We ran r2SCAN+rVV10 on a slab model of the orthorhombic Pca21 HfO<sub>2</sub> (001) surface (free-standing, 6 cation layers) (polar axis ∥ c, biaxial strain ε = +1.5%, 1 × (OH⁻ on the +P face, H⁺ on the −P face) added per 27 Å² surface cell) (remark: not checked against measurements) and found that its mean bond length of oxygen with 2 cation neighbours on the negatively polarised face is 2.01 Å, its average Bader charge of O bonded to 2 cations at the negative polar face is -1.24 e, its mean bond length of oxygen with 3 cation neighbours on the negatively polarised face is 2.17 Å, its average Bader charge of O bonded to 3 cations at the negative polar face is -1.35 e, its mean bond length of oxygen with 4 cation neighbours on the negatively polarised face is 2.17 Å and its average Bader charge of O bonded to 4 cations at the negative polar face is -1.33 e.